First-principles data

## cubic ZnS, $\mathrm{Ti_{Zn}}$, most stable configuration of each charge state
DFT-HSE06 results
remark: not checked against measurements
(+1/0) charge transition level above the VBM at -1.5% hydrostatic volume change: 1.873 eV
(+1/0) charge transition level above the VBM at +1.5% hydrostatic volume change: 1.884 eV
defect level (+1/0) above E$_v$ with -2% biaxial strain in the (001) plane, in the energetically preferred orientation: 1.842 eV
defect level (+1/0) above E$_v$ with +2% biaxial strain in the (001) plane, in the energetically preferred orientation: 1.806 eV
ε(+1/0) − E$_{VBM}$ for the lowest-energy orientation under [110] uniaxial stress at -1% strain: 1.842 eV
ε(+1/0) − E$_{VBM}$ for the lowest-energy orientation under [110] uniaxial stress at +1% strain: 1.859 eV

## C-type Sc$_2$O$_3$, ($\mathrm{Zr_{Sc}}$–$\mathrm{Va_{O}}$) defect complex, most stable configuration of each charge state
DFT-HSE06 results
remark: the supercell may bias an open shell's anisotropy; not checked against measurements
(0/-1) charge transition level above the VBM at -1.5% hydrostatic volume change: 5.320 eV
(0/-1) charge transition level above the VBM at +1.5% hydrostatic volume change: 5.247 eV
defect level (0/-1) above E$_v$ with -2% biaxial strain in the (001) plane, in the energetically preferred orientation: 5.247 eV
defect level (0/-1) above E$_v$ with +2% biaxial strain in the (001) plane, in the energetically preferred orientation: 5.122 eV
ε(0/-1) − E$_{VBM}$ for the lowest-energy orientation under [110] uniaxial stress at -1% strain: 5.282 eV
ε(0/-1) − E$_{VBM}$ for the lowest-energy orientation under [110] uniaxial stress at +1% strain: 5.252 eV

## baddeleyite (ZrO$_2$), ($\mathrm{Cl_{O}}$–$\mathrm{Nb_{Zr}}$) defect complex, most stable configuration of each charge state
DFT-HSE06 results
remark: the supercell may bias an open shell's anisotropy; not checked against measurements
(0/-1) charge transition level above the VBM at -1.5% hydrostatic volume change: 5.069 eV
(0/-1) charge transition level above the VBM at +1.5% hydrostatic volume change: 4.999 eV
defect level E(0/-1) − E$_v$, (001) biaxial strain of -2%: 5.078 eV
defect level E(0/-1) − E$_v$, (001) biaxial strain of +2%: 5.000 eV
thermodynamic transition level ε(0/-1) relative to the valence band maximum, uniaxial stress along [100] giving -1% strain: 5.065 eV
thermodynamic transition level ε(0/-1) relative to the valence band maximum, uniaxial stress along [100] giving +1% strain: 4.985 eV

## monoclinic HfO$_2$, ($\mathrm{Nb_{Hf}}$–$\mathrm{Sr_{Hf}}$) defect complex, most stable configuration of each charge state
DFT-HSE06 results
remark: the supercell may bias an open shell's anisotropy; not checked against measurements
(-1/-2) charge transition level above the VBM at -1.5% hydrostatic volume change: 4.322 eV
(-1/-2) charge transition level above the VBM at +1.5% hydrostatic volume change: 4.231 eV
defect level E(-1/-2) − E$_v$, (001) biaxial strain of -2%: 4.466 eV
defect level E(-1/-2) − E$_v$, (001) biaxial strain of +2%: 4.161 eV
thermodynamic transition level ε(-1/-2) relative to the valence band maximum, uniaxial stress along [100] giving -1% strain: 4.315 eV
thermodynamic transition level ε(-1/-2) relative to the valence band maximum, uniaxial stress along [100] giving +1% strain: 4.223 eV

## CaF2 (Fm-3m), vacancy of F next to a vacancy of F, in its lowest form at each charge
DFT-HSE06 results
remark: the supercell may bias an open shell's anisotropy; a doubtful electronic state; not checked against measurements
(+1/0) charge transition level above the VBM at -1.5% hydrostatic volume change: 7.424 eV
(+1/0) charge transition level above the VBM at +1.5% hydrostatic volume change: 7.405 eV
defect level (+1/0) above E$_v$ with -2% biaxial strain in the (001) plane, in the energetically preferred orientation: 7.356 eV
defect level (+1/0) above E$_v$ with +2% biaxial strain in the (001) plane, in the energetically preferred orientation: 7.247 eV
ε(+1/0) − E$_{VBM}$ for the lowest-energy orientation under [110] uniaxial stress at -1% strain: 7.411 eV
ε(+1/0) − E$_{VBM}$ for the lowest-energy orientation under [110] uniaxial stress at +1% strain: 7.389 eV

## alpha-quartz SiO$_2$, ($\mathrm{C_{O}}$–$\mathrm{C_{Si}}$) defect complex, most stable configuration of each charge state
DFT-HSE06 results
remark: the supercell may bias an open shell's anisotropy; not checked against measurements
(+2/+1) charge transition level above the VBM at -1.5% hydrostatic volume change: 1.844 eV
(+2/+1) charge transition level above the VBM at +1.5% hydrostatic volume change: 1.819 eV
defect level E(+2/+1) − E$_v$, (001) biaxial strain of -2%: 1.873 eV
defect level E(+2/+1) − E$_v$, (001) biaxial strain of +2%: 1.817 eV
ε(+2/+1) − E$_{VBM}$ for the lowest-energy orientation under [100] uniaxial stress at -1% strain: 1.845 eV
ε(+2/+1) − E$_{VBM}$ for the lowest-energy orientation under [100] uniaxial stress at +1% strain: 1.833 eV

## MgO (Fm$\bar{3}$m), $\mathrm{Ni_{Mg}}$, most stable configuration of each charge state
DFT-HSE06 results
remark: the supercell may bias an open shell's anisotropy; not checked against measurements
(+1/0) charge transition level above the VBM at -1.5% hydrostatic volume change: 1.036 eV
(+1/0) charge transition level above the VBM at +1.5% hydrostatic volume change: 0.993 eV
defect level (+1/0) above E$_v$ with -2% biaxial strain in the (001) plane, in the energetically preferred orientation: 1.098 eV
defect level (+1/0) above E$_v$ with +2% biaxial strain in the (001) plane, in the energetically preferred orientation: 0.999 eV
ε(+1/0) − E$_{VBM}$ for the lowest-energy orientation under [110] uniaxial stress at -1% strain: 1.011 eV
ε(+1/0) − E$_{VBM}$ for the lowest-energy orientation under [110] uniaxial stress at +1% strain: 0.970 eV

## 4H-SiC, ($\mathrm{Ga_{Si}}$–$\mathrm{O_{C}}$) defect complex, most stable configuration of each charge state
DFT-HSE06 results
remark: not checked against measurements
(0/-1) charge transition level above the VBM at -1.5% hydrostatic volume change: 2.974 eV
(0/-1) charge transition level above the VBM at +1.5% hydrostatic volume change: 2.897 eV
defect level E(0/-1) − E$_v$, (001) biaxial strain of +2%: 2.804 eV
ε(0/-1) − E$_{VBM}$ for the lowest-energy orientation under [100] uniaxial stress at -1% strain: 2.797 eV
ε(0/-1) − E$_{VBM}$ for the lowest-energy orientation under [100] uniaxial stress at +1% strain: 2.851 eV

## β-Ga$_2$O$_3$ (C2/m), ($\mathrm{Ca_{Ga}}$–$\mathrm{Va_{O}}$) defect complex, most stable configuration of each charge state
DFT-HSE06 results
remark: its two charges lie on unlike sites or axes; not checked against measurements
(+1/-1) charge transition level above the VBM at -1.5% hydrostatic volume change: 3.009 eV
(+1/-1) charge transition level above the VBM at +1.5% hydrostatic volume change: 3.059 eV
defect level E(+1/-1) − E$_v$, (001) biaxial strain of -2%: 2.996 eV
defect level E(+1/-1) − E$_v$, (001) biaxial strain of +2%: 2.993 eV
thermodynamic transition level ε(+1/-1) relative to the valence band maximum, uniaxial stress along [100] giving -1% strain: 3.045 eV
thermodynamic transition level ε(+1/-1) relative to the valence band maximum, uniaxial stress along [100] giving +1% strain: 3.023 eV

## zinc blende InP (F$\bar{4}$3m), $\mathrm{Bi_{In}}$, most stable configuration of each charge state
DFT-HSE06 results
(+2/+1) charge transition level above the VBM at -1.5% hydrostatic volume change: 0.290 eV
(+2/+1) charge transition level above the VBM at +1.5% hydrostatic volume change: 0.274 eV
defect level E(+2/+1) − E$_v$, (001) biaxial strain of -2%: 0.215 eV
defect level E(+2/+1) − E$_v$, (001) biaxial strain of +2%: 0.144 eV
thermodynamic transition level ε(+2/+1) relative to the valence band maximum, uniaxial stress along [110] giving -1% strain: 0.231 eV
thermodynamic transition level ε(+2/+1) relative to the valence band maximum, uniaxial stress along [110] giving +1% strain: 0.245 eV

## diamond cubic Si, ($\mathrm{Pt_{Si}}$–$\mathrm{Te_{Si}}$) defect complex, most stable configuration of each charge state
DFT-HSE06 results
remark: the spin is unsure
(+1/0) charge transition level above the VBM at -1.5% hydrostatic volume change: 0.623 eV
(+1/0) charge transition level above the VBM at +1.5% hydrostatic volume change: 0.630 eV
defect level (+1/0) above E$_v$ with -2% biaxial strain in the (001) plane, in the energetically preferred orientation: 0.490 eV
defect level (+1/0) above E$_v$ with +2% biaxial strain in the (001) plane, in the energetically preferred orientation: 0.386 eV
ε(+1/0) − E$_{VBM}$ for the lowest-energy orientation under [110] uniaxial stress at -1% strain: 0.529 eV
ε(+1/0) − E$_{VBM}$ for the lowest-energy orientation under [110] uniaxial stress at +1% strain: 0.570 eV